Calculated properties

cesium chromium triiodide (CsCrI₃) in Pbcn by r2SCAN+U+rVV10 => electron effective mass m* 4.90 m0
C₁₂H₈MoN₂O₄Zn in P2₁/m by r2SCAN+rVV10 => electron effective mass m* 5.20 m0